{"formula": "gaseous HfCl4(OMe2)⁺", "case": "doublet, cation of: tetrachloro(dimethyl ether)hafnium", "xc": "ωB97X-D3(BJ)", "maximum Hirshfeld Nα − Nβ on one Cl atom": 0.53, "Hirshfeld spin population on the dimethyl ether ligand": 0.00}
{"formula": "gaseous TaCl4(StBu)⁻", "case": "doublet, anion of: (tert-butanethiolato)tetrachlorotantalum", "xc": "ωB97X-D3(BJ)", "maximum Hirshfeld Nα − Nβ on one Cl atom": 0.07, "Hirshfeld spin population on the tert-butanethiolato ligand": 0.10}
{"formula": "gaseous BCl2(OH)⁻", "case": "doublet, anion of: dichloro(hydroxy)borane", "xc": "ωB97X-D3(BJ)", "remark": "the ion is at best metastable", "maximum Hirshfeld Nα − Nβ on one Cl atom": 0.12, "Hirshfeld spin population on the hydroxo ligand": 0.11}
{"formula": "gaseous Zr(allyl)Cl3⁺", "case": "doublet, cation of: (allyl)trichlorozirconium", "xc": "ωB97X-D3(BJ)", "maximum Hirshfeld Nα − Nβ on one Cl atom": 0.04}
{"formula": "gaseous BCl2(OH)⁺", "case": "doublet, cation of: dichloro(hydroxy)borane", "xc": "ωB97X-D3(BJ)", "maximum Hirshfeld Nα − Nβ on one Cl atom": 0.53, "Hirshfeld spin population on the hydroxo ligand": 0.00}
{"formula": "gaseous GaCl2(OSiH3)⁺", "case": "doublet, cation of: dichloro(siloxo)gallium", "xc": "ωB97X-D3(BJ)", "maximum Hirshfeld Nα − Nβ on one Cl atom": 0.36, "Hirshfeld spin population on the siloxo ligand": 0.62}
{"formula": "gaseous YCl2Br⁺", "case": "doublet, cation of: bromodichloroyttrium", "xc": "ωB97X-D3(BJ)", "maximum Hirshfeld Nα − Nβ on one Cl atom": 0.36, "Hirshfeld spin on Br": 0.63}
{"formula": "gaseous HfCl4(SMe2)⁺", "case": "doublet, cation of: tetrachloro(dimethyl sulfide)hafnium", "xc": "ωB97X-D3(BJ)", "maximum Hirshfeld Nα − Nβ on one Cl atom": 0.12, "Hirshfeld spin population on the dimethyl sulfide ligand": 0.87}
{"formula": "gaseous TaCl5(PMe3)⁻", "case": "doublet, anion of: pentachloro(trimethylphosphine)tantalum", "xc": "ωB97X-D3(BJ)", "maximum Hirshfeld Nα − Nβ on one Cl atom": 0.07, "Hirshfeld spin density on the trimethylphosphine ligand": 0.06}
{"formula": "gaseous YCl3(NCMe)⁺", "case": "doublet, cation of: (acetonitrile)trichloroyttrium", "xc": "ωB97X-D3(BJ)", "maximum Hirshfeld Nα − Nβ on one Cl atom": 0.50, "Hirshfeld spin population on the acetonitrile ligand": 0.00}
{"formula": "gaseous WCl5(C2H4)⁻", "case": "triplet, anion of: pentachloro(ethylene)tungsten", "xc": "ωB97X-D3(BJ)", "maximum Hirshfeld Nα − Nβ on one Cl atom": 0.13, "Hirshfeld spin population on the ethylene ligand": 0.11}
{"formula": "gaseous HfCl4(OMe2)⁻", "case": "doublet, anion of: tetrachloro(dimethyl ether)hafnium", "xc": "ωB97X-D3(BJ)", "maximum Hirshfeld Nα − Nβ on one Cl atom": 0.07, "Hirshfeld spin population on the dimethyl ether ligand": 0.07}